r2SCAN gives PdCuH (space group P4/mmm) a volume of 9.8 Å³/atom.